Simulation summary

| Formula | Symmetry | System | Method | Remark | Result |
|---|---|---|---|---|---|
| second transition state in the aqueous cleavage of the Si-O bond of Si(CH3)(OH)2-OSiH3 (a cluster model of a low-k organosilicate) by water | - | 2 further explicit waters, in pure water, associative path; at this point: H transfer | ωB97M-V/SMD//B3LYP-D4 | - | WBI of the Si–O bond to the leaving group 0.52; intrinsic atomic orbital partial charge on the central silicon atom 1.78 e; leaving O atom charge (IAO) -1.04 e |
| a-InGaO (In:Ga = 1:2) | - | O atom (bonded to 1 In and 2 Ga at 1.84 to 2.15 Å) (the lower in coupling of 2 such), no defects, quench #7 | r2SCAN meta-GGA | such values missed their lab check; a learned potential made the glass | C_Q(¹⁷O) 4.91 MHz; EFG asymmetry parameter η 0.23 |
| (101) face of α-cristobalite (SiO2) bearing 4.9 single silanols (≡Si–OH) per square nanometre | - | reaction O-H* + BCl3 + NMe3 → O-BCl2* + NMe3·HCl (first ligand exchange), A_cell = 1.63 nm² | HSE06-D3(BJ)//r²SCAN+rVV10 with a CCSD(T) cluster correction | r2SCAN+rVV10 missed its lab check on barriers; a higher saddle may lie on the way; other bonds change too | activation energy from the adsorbed state 1.00 eV; ΔE‡ relative to separated reactants -1.29 eV; reverse barrier from an intermediate 1.63 eV; overall barrier for reaction and desorption, taken as the largest uphill energy difference from any earlier to any later state 1.59 eV |
| HfN | Fm-3m | Ge migration by the vacancy mechanism, on N's site, paired with a vacancy of N | optB86b-vdW on r²SCAN geometries | the same calculation in r2SCAN missed its lab check | Q at fixed vacancy concentration 3.41 eV |
| a-GaZnO (Ga:Zn = 1:1) | - | Ga atom (with a share of the trapped electrons; neighbours O at 1.86, 1.87 and 1.92 Å; nearest metal Ga at 2.63 Å; 1.62 Å from the defect) at an O vacancy (charge 0; the missing O was bonded to 2 Ga and 1 Zn; nearest metals Ga at 1.5 Å, Ga at 1.6 Å, Zn at 2.3 Å, Zn at 3.3 Å and Ga at 3.6 Å) | r2SCAN meta-GGA | a learned potential made the glass | Δn_s in the atomic sphere relative to the same atom without the defect 0.07 |
| monoclinic hafnium oxide | P21/c | Sr_{Hf}–Ta_{Hf} pair, charge -2, spin 1/2, about C1 symmetry, nucleus: Hf with 7 O at 2.04 to 2.25 Å, 3.54 Å from the atom with the most spin | r²SCAN on HSE06 geometries | - | local spin population from Voronoi analysis 0.004 electrons |
| alpha-gallium oxide | - | Pt_{i} | DD-RSH-CAM | a lower state may be missing; spin-orbit coupling matters here, and is left out; not converged with the cell's size; less sure for a partly filled d or f shell; a charge may not be stable; an unsure finite-size correction; the carriers may be the host's own; the host's gap may be too wide; the guest may have taken a host atom's site; this method missed its lab check | (+5/+4) level relative to the valence band maximum 0.11 eV; (+5/+4) level's depth below the conduction band minimum 5.78 eV |
| Zn_Zr in a-ZrB2 | - | averaged over the different sites | PBEsol on r²SCAN geometries | not checked against measurements; a learned potential made the glass | E_f of the substitutional defect relative to bulk Zn and bulk Zr 2.70 eV |
| the reaction Al(acac)(CH3)2* → Al(acac)(CH3)* + CH3* on Al/Ru-terminated RuAl(110) | - | acac: acetylacetonate | r²SCAN+rVV10//rev-vdW-DF2 | this method puts whole depositions too far uphill; the slab's lower magnetic state isn't used | energy change of the surface reaction, each species adsorbed on its own -0.30 eV |
| aqueous cleavage of the Si-H bond of SiH-H on an edge of a ten-atom cage cut from silicon and capped with H, as on a (100) face (a cluster model of silicon) by HF2⁻ with NH4⁺ | - | associative route in 1 M pre-associated etchant with 3 extra explicit solvent waters | r²SCAN-D4/SMD//B3LYP-D4 | this method missed its lab check | G(reactant complex) − G(separated reactants) at 25 °C 34.9 kJ/mol; Gibbs free energy of the first transition state (Si-F bond formation and 2 H transfers) relative to the separated reactants at 25 °C 74.0 kJ/mol; ΔG(INT) vs. separated reactants (adduct, 25 °C) 60.9 kJ/mol; ΔG‡ of TS2 (Si–H scission with H transfer, 25 °C) measured from the separated reactants 77.3 kJ/mol; free energy of the product complex with respect to the isolated reactants at 25 °C -15.5 kJ/mol |
| TiN(001)/monoclinic ZrO2(010)/TiN(001) capacitor | - | N atom (bonded to 5 Ti at 2.03 to 2.20 Å; 2.9 Å from the defect's centre; in the electrode's outer plane) at O on N's site (in the electrode's outer plane) in a stack | LAK ΔSCF on r²SCAN geometries | atoms' shifts narrowly missed their lab check; one small model of the interface; the stack has a lower, rebuilt form; the stack's own moments are left out | N 1s binding energy shift with respect to the same atom without the defect -0.07 eV |
| reaction SiH4* → SiH3* + H* on Si-terminated NbSi2(10-12) precovered with 7.8 CH3 per nm² | - | slab cell with a surface area of 1.53 nm² | RPBE//rev-vdW-DF2 | the surface itself rearranges; the layer rearranges into a higher form than its reference, and a lower one may exist; may include a further rebuilding of the surface | E_a of the reverse step, with the products adsorbed apart as the reference 0.76 eV; coverage-induced shift of the transition-state energy from its clean-surface value, both relative to the gas phase 0.82 eV |
| cubic yttrium oxide | - | Fe_{Y}, 6-coordinate Y site, mean Y–O bond length 2.28 Å, spin-only moments 5 μB (charge 0) and 4 μB (charge -1) | r²SCAN + one-dimensional multiphonon theory with HSE06 coupling | the host also self-traps holes; other routes probably dominate; depends on where the coupling is taken; such values missed their lab check badly, and real capture can be far faster | hole trapping cross-section at room temperature, direct multiphonon mechanism, trap charge -1 before capture 1.1e-21 cm² |
| silicon-I | - | Se_{Si}–O_{i} pair, charge +1, spin 1/2, about Cs symmetry, nucleus: Se with 4 Si at 2.43 to 2.59 Å, part of the defect, 2.59 Å from the atom with the most spin | HSE06 hybrid DFT | probably depends on the cell's size | local spin population from Voronoi analysis 0.028 electrons; integrated s spin density inside the atomic PAW sphere 0.045 electrons; p-projected spin magnetization within the atom's PAW sphere -0.025 electrons; d-orbital spin population in the atom's PAW sphere 0.002 electrons |
| a-GaZnO (Ga:Zn = 1:5) | - | O atom (bonded to 4 Zn at 1.92 to 2.07 Å), no defects, quench #3 | r2SCAN meta-GGA | such values missed their lab check; a learned potential made the glass | C_Q(¹⁷O) 3.47 MHz; EFG asymmetry parameter η 0.25 |
| ditungsten nitride | I41/amd | free-standing wire, 0.59 nm across and running along [001],, 18 atoms/cell, cell formula W12N6 | r2SCAN meta-GGA | not checked against measurements; magnetic here, unlike the bulk, perhaps spuriously | formation energy per atom relative to the parent bulk crystal at 0 K 1.394 eV atom⁻¹; excess energy per unit nominal surface area at 0 K 2.74 J m⁻² |